DFT results

With transition-state theory on optB88-vdW//r²SCAN+rVV10, we obtain for MoO2Cl2 adsorbed on a full inhibitor layer of tris(dimethylamino)(methyl)silane (bound by SiMe(NMe2)3 → SiC5H15N2* + C2H6N*; 1.3 per nm²), less one molecule per cell, on bare molybdenum(110) (simulation cell cross-section 1.54 nm²) (remark: not checked against measurements; with estimated vibrations) an Arrhenius activation energy E$_a$,des for desorption of the intact molecule, T = 400 °C of 4.84 eV, a log10 k$_{des}$ (k$_{des}$ in s⁻¹) for desorption of the intact molecule at 250 °C of -28.5, a log10 k$_{des}$ (k$_{des}$ in s⁻¹) for desorption of the intact molecule at 400 °C of -18.0 and a log10 k$_{des}$ (k$_{des}$ in s⁻¹) for desorption of the intact molecule at 550 °C of -11.5.

Calculations on the reaction O-H* + AsH3 → O-AsH2* + H2 (with that O pulled off the surface in the product's settled form, so that the unit has no bond to the surface) on amorphous Al2O3 with 7.2 OH per nm² (1.11 nm² cell) with rev-vdW-DF2//r²SCAN+rVV10 (remark: not checked against measurements; a product has no bond to the surface, and might desorb; includes a surface proton's move; one patch of a glass that a learned potential made; the slab has a lower form) yield an energy change of reaction from isolated reactants to adsorbed products of 0.32 eV, a ΔE, separated reactants → separated products of 0.43 eV, an annealed-surface reaction energy, separated reactants to separated products of 0.07 eV and a by-product desorption energy of 0.12 eV.

Calculations on tetrakis(dimethylamido)hafnium adsorbed on a full inhibitor layer of bis(dimethylamino)dimethylsilane (bound by SiMe2(NMe2)2 + H* → SiC4H12N* + C2H7N; 1.9 per nm²), less one molecule per cell, on disordered RuO$_2$/Ru(0001) with 3.8 OH nm⁻², a stand-in for ruthenium's native oxide (1.57 nm² surface unit cell, gas-phase pressure of 10 Pa) with transition-state theory on optB88-vdW//r²SCAN+rVV10 (remark: not checked against measurements; its electronic state is in doubt; one patch of a glass that a learned potential made; with estimated vibrations) yield a base-10 logarithm of the equilibrium fractional coverage of the intact adsorbate at 250 °C, without reactions of 0.0.

Calculations on (1,3-cyclohexadiene)(methylcyclopentadienyl)iridium adsorbed on a full inhibitor layer of aniline (bound by aniline → C6H6N* + ½ H2; 5.4 per nm²) on bare Cu(111) (1.48 nm² cell, gas at 10 Pa) with transition-state theory on rev-vdW-DF2//r²SCAN+rVV10 (remark: not checked against measurements; with estimated vibrations) yield a base-10 logarithm of the equilibrium fractional coverage of the intact adsorbate at 250 °C, without reactions of -10.9.

With transition-state theory on r²SCAN+rVV10, we obtain for the reaction [C2H3O2]* + Ta(NMe2)5 → NMe2* + [C2H3O2]Ta(NMe2)4* (Ta(NMe2)5 = pentakis(dimethylamido)tantalum) at a full inhibitor layer of acetic acid (bound by AcOH → C2H3O2* + ½ H2; 5.2 per nm²), less one molecule per cell, on bare TaN(100) (cubic, distorted) (1.54 nm² surface unit cell, gas-phase pressure of 10 Pa) (remark: not checked against measurements; from a constrained structure, not a true saddle; the ideal slab's distortion is peculiar to this cell; with estimated vibrations) a base-10 logarithm of the Arrhenius A factor for reaction from the adsorbed precursor state in s⁻¹ at 250 °C of 10.2 and a log10 of the rate constant from the adsorbed state in s⁻¹ at 250 °C of -18.6.

Calculations on the reaction CoCp2 → C10H9Co* + H* (by C-H scission; CoCp2 = bis(cyclopentadienyl)cobalt) at a full inhibitor layer of (dimethylamino)trimethylsilane (bound by SiMe3(NMe2) → SiC5H14N* + ½ H2; 1.9 per nm²) on bare ruthenium(0001) (1.57 nm² surface unit cell, gas-phase pressure of 10 Pa) with transition-state theory on optB88-vdW//r²SCAN+rVV10 (remark: not checked against measurements; an unconfirmed saddle; the inhibitors move aside, over an unknown barrier; with estimated vibrations) yield an Arrhenius activation energy for reaction from the adsorbed state (250 °C) of 0.45 eV, a log10 of the rate constant from the adsorbed state in s⁻¹ at 250 °C of 7.4, a log k$_b$ (base 10, backward reaction, s⁻¹) at 250 °C of 6.1 and a log10 of the fraction of impinging molecules that react at 250 °C of -3.0.

Calculations on the reaction O-[C3H9Si]* + HfCl4 → O-HfCl3* + [C3H9Si]Cl at a full inhibitor layer of (dimethylamino)trimethylsilane (bound by SiMe3(NMe2) + H* → SiC3H9* + C2H7N; 2.8 per nm²), less one molecule per cell, on wz-CoO(0001) with 5.7 bridging OH nm⁻², as a model of the native oxide on cobalt (simulation cell cross-section 1.40 nm²) with HSE06-D3(BJ)//r²SCAN+rVV10 (remark: not checked against measurements; a higher saddle may lie on the way; from a constrained structure, not a true saddle) yield a ΔE‡ relative to the separated reactants of -1.11 eV and a reaction barrier from the adsorbed state of 2.48 eV.

Calculations on the reaction HfCl4 → HfCl3* + Cl* at a full inhibitor layer of (tert-butyl)(dimethylamino)dimethylsilane (bound by SiMe2(tBu)(NMe2) → SiC8H20N* + ½ H2; 2.0 per nm²), less one molecule per cell, on bare tungsten(110) (1.48 nm² surface unit cell, gas-phase pressure of 10 Pa) with transition-state theory on r²SCAN+rVV10 (remark: not checked against measurements; the product can fall back, so it assumes a further step that takes 1 s; with estimated vibrations) yield a log10(net TOF / s⁻¹) at 150 °C, without competing reactions of -4.0, a log10(net TOF / s⁻¹) at 250 °C, without competing reactions of -3.1 and a log10(net TOF / s⁻¹) at 350 °C, without competing reactions of -2.5.